First-principles data

NiHf6Sb2 (P-62m) ((0001) plane strained biaxially by +0.5%) was studied in PBE, where its mean density of states in a window of roughly ±0.2 eV centred on EF equals 0.548 states/eV per atom.
In2Ca (P63/mmc) ((0001) plane strained biaxially by -2.4%) was studied in PBEsol, where its mean density of states in a window of roughly ±0.2 eV centred on EF equals 0.139 states/eV per atom, its strain energy per atom equals 13.51 meV/atom and its mean in-plane stress σ∥ (positive = tensile) equals -3.410 GPa.
Within r2SCAN, NiFeO3 (R32) is found to have a mean density of states in a window of roughly ±0.2 eV centred on EF of 0.557 states/eV per atom and a largest single-site spin moment (m_max) of 3.343 μ_B.
Within PW91, Pb2ScKO6 (Amm2) (remark: doubtful) is found to have a mean density of states in a window of roughly ±0.2 eV centred on EF of 0.076 states/eV per atom.
Within LAK, TiPbN2 (R-3m) (at 8 GPa) is found to have a mean density of states in a window of roughly ±0.2 eV centred on EF of 0.104 states/eV per atom.
Within optB86b-vdW, MoGePt (I4mm) (remark: doubtful) is found to have a mean density of states in a window of roughly ±0.2 eV centred on EF of 0.209 states/eV per atom.
Pt2AgCu3 (Pm) (on the lattice of Ni2AgCu3) was studied in revPBE, where its mean density of states in a window of roughly ±0.2 eV centred on EF equals 0.302 states/eV per atom.
rock-salt SiC (Fm-3m) was studied in PBE, where its mean density of states in a window of roughly ±0.2 eV centred on EF equals 0.141 states/eV per atom.
Within RPBE, Co6TaTi (P4/mmm) (under uniaxial strain of +2.4% in the [100] direction) is found to have a mean density of states in a window of roughly ±0.2 eV centred on EF of 1.201 states/eV per atom, a strain energy per atom of 4.365 meV/atom and a σ (uniaxial, tension positive) of 5.035 GPa.
Within PBE, NiPtZrSi2 (I-4m2) is found to have a mean density of states in a window of roughly ±0.2 eV centred on EF of 0.686 states/eV per atom, a Hill-averaged shear modulus GH of 63.49 GPa, a Hill-averaged Young's modulus of 169.8 GPa, an elastic stiffness constant C11 of 230.7 GPa, an elastic stiffness constant C12 of 117.9 GPa and an elastic stiffness constant C13 of 151.4 GPa.
CuPt-ordered In2SbAs (R3m) (+1.2% biaxial strain in the (0001) plane) was studied in PBE (remark: doubtful), where its mean density of states in a window of roughly ±0.2 eV centred on EF equals 0.035 states/eV per atom.
Ta6GaPb (Pm-3) was studied in PBEsol, where its mean density of states in a window of roughly ±0.2 eV centred on EF equals 1.336 states/eV per atom.
Within LDA, GeGa2Te4 (I-4m2) (at 3 GPa) is found to have a mean density of states in a window of roughly ±0.2 eV centred on EF of 0.559 states/eV per atom.
A 2D form of Si3GeSSe7 was studied in PBEsol, where its mean density of states in a window of roughly ±0.2 eV centred on EF equals 0.140 states/eV per atom.
Within LDA (VWN), ZnCdSeTe (R3m) is found to have a mean density of states in a window of roughly ±0.2 eV centred on EF of 0.348 states/eV per atom and a mean carrier speed at the Fermi energy of 5.351 10⁵ m/s.
Within PBE+D3(BJ)+SOC, SnInCu (Cm) is found to have a mean density of states in a window of roughly ±0.2 eV centred on EF of 0.342 states/eV per atom and a mean carrier speed at the Fermi energy of 10.97 10⁵ m/s.
Within PBEsol, AgLi2P (P63/mmc) (at 4.5 GPa) is found to have a mean density of states in a window of roughly ±0.2 eV centred on EF of 0.076 states/eV per atom.
Within PBEsol, BaY2Zr (P-6m2) (+0.5% uniaxial strain along [1-100]) is found to have a mean density of states in a window of roughly ±0.2 eV centred on EF of 1.355 states/eV per atom, a strain energy per atom of 0.092 meV/atom and a σ (uniaxial, tension positive) of 0.231 GPa.
PbSiCSn (P3m1) was studied in PBEsol, where its mean density of states in a window of roughly ±0.2 eV centred on EF equals 0.305 states/eV per atom and its mean carrier speed at the Fermi energy equals 7.876 10⁵ m/s.
A 2D form of Mn2P2S3Te3 (biaxial strain ε∥ = +2%) was studied in PBE, where its mean density of states in a window of roughly ±0.2 eV centred on EF equals 0.367 states/eV per atom, its spin polarisation near the Fermi level equals 56.32 % and its largest single-site spin moment (m_max) equals 3.926 μ_B.
Within PBEsol, Al6TaTi (Cmmm) ((010) plane strained biaxially by +3%) is found to have a mean density of states in a window of roughly ±0.2 eV centred on EF of 0.349 states/eV per atom, a strain energy per atom of 24.44 meV/atom and a mean in-plane stress σ∥ (positive = tensile) of 7.881 GPa.
Within r2SCAN, TiZr2HfN4 (P2/m) ((001) plane strained biaxially by +2.4%) is found to have a mean density of states in a window of roughly ±0.2 eV centred on EF of 0.378 states/eV per atom, a strain energy per atom of 17.76 meV/atom and a mean in-plane stress σ∥ (positive = tensile) of 10.55 GPa.
SnTiTe4 (P-3m1) was studied in rev-vdW-DF2, where its mean density of states in a window of roughly ±0.2 eV centred on EF equals 0.528 states/eV per atom.
Within PBEsol, Sn8AuNi (C222) (under uniaxial strain of -1.5% in the [010] direction) is found to have a mean density of states in a window of roughly ±0.2 eV centred on EF of 0.380 states/eV per atom and a σ (uniaxial, tension positive) of -1.392 GPa.